Calculated properties

rev-vdW-DF2//r2SCAN+rVV10 gives the reaction Si2Cl6 → Si(SiCl3)Cl2* + Cl* on bare TiN(100) (1.16 nm² cell) (remark: not checked against measurements; the product is barely a minimum) a reaction energy with the products still adsorbed, referenced to the separated reactants of -2.58 eV. r2SCAN+rVV10//rev-vdW-DF2 gives the reaction SiH(CH3)3* → Si(CH3)3* + H* on Co(0001) (remark: not checked against measurements) a reaction energy for separately adsorbed reactants and products of -1.19 eV. rev-vdW-DF2 gives the reaction CH3NH* → CH3* + NH* on Si/Ti-terminated Ti5Si3(0001) (remark: not checked against measurements; the program warned about an electronic state) a reaction energy for separately adsorbed reactants and products of -1.99 eV. optB88-vdW//r2SCAN+rVV10 gives the reaction O-H* + HfCpCl3 → O-HfCl3* + CpH (HfCpCl3 = trichloro(cyclopentadienyl)hafnium) on native copper oxide modeled as Cu<sub>2</sub>O(100) with 5.6 bridging OH nm⁻² (lateral cell area: 1.43 nm²) (remark: not checked against measurements) a reaction energy with the products still adsorbed, referenced to the separated reactants of -1.03 eV, a reaction energy from the separated reactants to the separated products of -0.79 eV and a byproduct desorption energy, E<sub>des</sub> of 0.24 eV. optB88-vdW//rev-vdW-DF2 gives the decomposition of surface-bound W(OH)F<sub>4</sub> to surface-bound WOF<sub>4</sub> and hydrogen adatom on W(110) (remark: this method puts whole depositions too far uphill) a reaction energy for separately adsorbed reactants and products of -0.82 eV. rev-vdW-DF2//r2SCAN+rVV10 gives the reaction PH3 → PH2* + H* (with the H going to the surface's O, opening one of the surface's Si-O bonds) on a-SiO<sub>2</sub> slab with 4.1 surface OH per nm² (lateral cell area: 1.45 nm²) (remark: not checked against measurements; one patch of a glass that a learned potential made; the slab has a lower form) a reaction energy with the products still adsorbed, referenced to the separated reactants of 0.69 eV. optB88-vdW//r2SCAN+rVV10 gives the reaction [C6H5O]* + MoO2Cl2 → Cl* + [C6H5O]MoO2Cl at a full inhibitor layer of phenol (bound by phenol + OH* → C6H5O* + H2O; 3.6 per nm²), less one molecule per cell, on amorphous Al2O3 with 7.2 OH per nm² (1.11 nm² cell) (remark: not checked against measurements; one patch of a glass that a learned potential made; the slab has a lower form) a reaction energy with the products still adsorbed, referenced to the separated reactants of -0.74 eV and a reaction energy from the separated reactants to the separated products of 0.62 eV. HSE06-D3(BJ)//r2SCAN+rVV10 predicts that the reaction O-H* + HfCp2Me2 → O-Hf(C5H5)2Me* + CH4 (HfCp2Me2 = bis(cyclopentadienyl)dimethylhafnium) at a full inhibitor layer of butanethiol (bound by BuSH + OH* → C4H9S* + H2O; 3.3 per nm²), less one molecule per cell, on a-HfO<sub>2</sub> slab with 6.7 surface OH per nm² (lateral cell area: 1.19 nm²) (remark: not checked against measurements; one patch of a glass that a learned potential made) has a reaction energy with the products still adsorbed, referenced to the separated reactants of -2.69 eV and a reaction energy from the separated reactants to the separated products of -2.57 eV. r2SCAN+rVV10 predicts that the reaction MoO2Cl2 → MoO2Cl* + Cl* (dissociative adsorption) on adsorbate-free Pt(111) (1.07 nm² slab cell) (remark: not checked against measurements; its electronic state is in doubt) has a reaction energy with the separated reactants as the zero of energy, to the product of -1.64 eV and a reaction energy for the lowest-energy site found, from separated reactants to product of -1.92 eV. RPBE//rev-vdW-DF2 gives cyclo[C(CH(CH<sub>3</sub>)<sub>2</sub>)CHCHC(CH<sub>3</sub>)(O)CHCH]* + O* → cyclo[C(CH(CH<sub>3</sub>)<sub>2</sub>)CHCC(CH<sub>3</sub>)(O)CHCH]* + OH* on Ru(10-15) (remark: not checked against measurements) a reaction energy for separately adsorbed reactants and products of 0.60 eV. r2SCAN+rVV10//rev-vdW-DF2 gives the decomposition of surface-bound OC(O)CFO to surface-bound OC(O)CO and fluorine adatom on Cu(111) (remark: not checked against measurements) a reaction energy for separately adsorbed reactants and products of 0.22 eV. rev-vdW-DF2 gives the loss of one Br atom from adsorbed MoBr<sub>4</sub> to the Mo(110) surface, leaving MoBr<sub>3</sub>* and Br*, at an iodine precoverage of 5.3 atoms per nm² (simulation cell of 1.12 nm² in the surface plane) (remark: this method puts whole depositions too far uphill; the layer rearranges into a higher form than its reference, and a lower one may exist) a reaction energy for separately adsorbed reactants and products of -0.75 eV. RPBE//rev-vdW-DF2 predicts that C<sub>2</sub>H<sub>2</sub>* dissociation to CHC* + H* on Si-terminated PtSi(011) (cell axes ordered b < a < c) (remark: not checked against measurements) has a reaction energy for separately adsorbed reactants and products of 0.55 eV. optB88-vdW//rev-vdW-DF2 predicts that AlH<sub>3</sub>(N(CH<sub>3</sub>)<sub>3</sub>)* → AlH<sub>3</sub>* + N(CH<sub>3</sub>)<sub>3</sub>* on Al/Sc-terminated Al<sub>3</sub>Sc(111) (remark: this method puts whole depositions too far uphill) has a reaction energy for separately adsorbed reactants and products of -0.02 eV. optB88-vdW//rev-vdW-DF2 gives the reaction CF3CO* → CF3* + CO* on Rh(111) precovered with 4.0 CO per nm² (1.01 nm² cell) (remark: not checked against measurements) a reaction energy for separately adsorbed reactants and products of -0.75 eV. HSE06-D3(BJ)//r2SCAN+rVV10 gives the etch step (*Si)2(*SiF)GeF → the surface without it + GeF2(g) (GeF2 leaving, with its neighbour's F) on Si0.5Ge0.5(100)-(2×1), with one F on each dimer atom (at a site where one Ge atom starts bonded to F at 1.74, Si at 2.40, Si at 2.41, Si at 2.46 Å, 1.22 nm² cell) (remark: not checked against measurements; one random arrangement of the alloy) a ΔE<sub>rxn</sub> (separated products, best site found) of 4.89 eV. RPBE//rev-vdW-DF2 predicts that the CH<sub>2</sub>C(CH<sub>2</sub>)NC(CH<sub>3</sub>)NCCH<sub>2</sub>* → CH<sub>3</sub>C(N)NC(CH<sub>2</sub>)CH<sub>2</sub>* + CH<sub>2</sub>C* step on the Ni-terminated (100) facet of δ-Ni<sub>2</sub>Si, indexed with b < a < c (remark: not checked against measurements) has a reaction energy for separately adsorbed reactants and products of -0.23 eV. RPBE//rev-vdW-DF2 gives H<sub>2</sub>_ads + I_ads -> HI_ads + H_ads on Al<sub>3</sub>Ti(110) (Al-terminated) (remark: not checked against measurements) a reaction energy for separately adsorbed reactants and products of 1.30 eV. r2SCAN+rVV10//rev-vdW-DF2 gives the decomposition of chemisorbed or physisorbed AlH<sub>3</sub>Cl to surface-bound AlH<sub>2</sub>Cl and H on Al/Ir-terminated IrAl(110) (remark: this method puts whole depositions too far uphill; a bond is so stretched that an adsorbate may be little more than its pieces) a reaction energy for separately adsorbed reactants and products of -0.79 eV. rev-vdW-DF2 predicts that the reaction Co(acac)* + H* → Co* + Hacac* on Si-terminated CoSi2(111) (Hacac: acetylacetone (enol), acac: acetylacetonate) (remark: this method puts whole depositions too far uphill) has a reaction energy for separately adsorbed reactants and products of 0.39 eV. optB88-vdW//rev-vdW-DF2 gives breakdown of P2 already adsorbed on mixed aluminum/cobalt-terminated CoAl(110) into 2 adsorbed phosphorus atoms (remark: not checked against measurements) a reaction energy for separately adsorbed reactants and products of -0.76 eV. RPBE//rev-vdW-DF2 predicts that the reaction SiHF* → SiF* + H* on Ir(211) (remark: not checked against measurements) has a reaction energy for separately adsorbed reactants and products of -1.49 eV. rev-vdW-DF2//r2SCAN+rVV10 gives the reaction Cl* + H* → HCl(g) (recombinative desorption) at an adatom and the nearest rest atom (N-H and Al-Cl) on otherwise H-covered AlN(0001)-2×2 with N adatoms (1.00 nm² cell) (remark: not checked against measurements) a reaction energy to the separated products of 4.66 eV. r2SCAN+rVV10//rev-vdW-DF2 predicts that the surface reaction Mo(NH)F<sub>3</sub>(ads) + H(ads) → Mo(NH)F<sub>2</sub>(ads) + HF(ads) on Mo/N-terminated β-Mo<sub>2</sub>N(001) (remark: this method puts whole depositions too far uphill) has a reaction energy for separately adsorbed reactants and products of 2.01 eV. rev-vdW-DF2 gives the reaction TiF3* → TiF2* + F* on Al-terminated γ-TiAl(110) (remark: this method puts whole depositions too far uphill) a reaction energy for separately adsorbed reactants and products of 0.47 eV. r2SCAN+rVV10//rev-vdW-DF2 gives the reaction of adsorbed NH<sub>2</sub> with adsorbed O to form adsorbed NH and adsorbed OH on the Si-terminated (111) surface of TiSi<sub>2</sub> in the C54 structure (remark: not checked against measurements) a reaction energy for separately adsorbed reactants and products of 0.60 eV. PBE0-D3(BJ) on r2SCAN+rVV10 geometries gives the reaction Si-O + H2 → Si-H + H-O of one molecule with one Si-O bond in amorphous Si<sub>2</sub>N<sub>2</sub>O network (single typical site: bond length 1.6 Å, Si under attack with 3 O and 1 N neighbors, departing O with 2 Si neighbors and a bond angle of 145°) (remark: the same calculation in r2SCAN+rVV10 missed its lab check on reaction energies; a learned potential made the glass; the attacked bond doesn't fully break) a reaction energy ΔE referenced to the isolated molecule and the bare glass, negative if favorable of 2.02 eV. rev-vdW-DF2//r2SCAN+rVV10 predicts that the reaction O-H* + Ru(EtCp)2 → O-Ru(EtCp)* + EtCpH (Ru(EtCp)2 = bis(ethylcyclopentadienyl)ruthenium) at a full inhibitor layer of acetic acid (bound by AcOH + OH* → C2H3O2* + H2O; 3.4 per nm²) on native oxide of tungsten, modeled as amorphous WO<sub>3</sub> with 4.1 OH per nm² (lateral cell area: 1.46 nm²) (remark: not checked against measurements; one patch of a glass that a learned potential made) has a reaction energy with the products still adsorbed, referenced to the separated reactants of 0.60 eV and a reaction energy from the separated reactants to the separated products of 0.81 eV. r2SCAN on r2SCAN+rVV10 geometries gives the reaction Si-OH + H2O → Si-OH + H2O of one molecule with one Si-OH bond in amorphous SiO<sub>2</sub> (OH/Si = 1/6, modeled as Si<sub>36</sub>O<sub>75</sub>H<sub>6</sub>) (lowest among the bonds of this kind examined) (remark: the same calculation in r2SCAN+rVV10 missed its lab check on reaction energies; the glass is a bond-switching model; an exchange, so it measures only a rearrangement of the glass) an E(reacted glass) + E(gas-phase by-product) − E(pristine glass) − E(gas-phase reactant) of -0.06 eV. r2SCAN+rVV10 predicts that the reaction H* + H* → H2(g) (recombinative desorption) at the two atoms of one dimer (Ga-H and P-H) on otherwise adsorbate-free GaP(001) in the 2×4 mixed-dimer structure (2.36 nm² slab cell) (remark: not checked against measurements; the surface rearranged as it relaxed) has a reaction energy to the separated products of 0.58 eV, an E<sub>rxn</sub>, adsorbed final state, no desorption of 0.51 eV and an E<sub>des</sub> (product) of 0.06 eV. optB88-vdW//r2SCAN+rVV10 gives the reaction Mo(CO)5* + H2 → Mo(CO)4(H2)* + CO on Mo(CO)5* on a-Ta2O5 (4.7 OH/nm², formed via Mo(CO)6 → Mo(CO)5* + CO) (surface cell area 1.27 nm²) (remark: not checked against measurements; one patch of a glass that a learned potential made; the reference surface relaxed to a lower form; the slab has a lower form) a reaction energy with the products still adsorbed, referenced to the separated reactants of 0.65 eV, a reaction energy from the separated reactants to the separated products of 0.91 eV and a byproduct desorption energy, E<sub>des</sub> of 0.26 eV. rev-vdW-DF2 predicts that the decomposition of chemisorbed or physisorbed Hf(NH<sub>2</sub>) to surface-bound Hf(NH) and H on Hf/N-terminated HfN(100) (remark: this method puts whole depositions too far uphill; the program warned about an electronic state) has a reaction energy for separately adsorbed reactants and products of -0.49 eV.